DFT results

When an adlayer of C2H4 on the Si-terminated (011) surface of MnP-type RhSi (lattice parameters b < a < c) (supercell area of 1.58 nm²) is calculated with rev-vdW-DF2 (remark: the surface itself rearranges; at best metastable in rev-vdW-DF2; a forced packing, past saturation), the electron work function at a surface coverage of 6.9 nm⁻² is 3.96 eV and the q_Bader per adsorbate (average, 6.9 nm⁻²) is -0.64 e.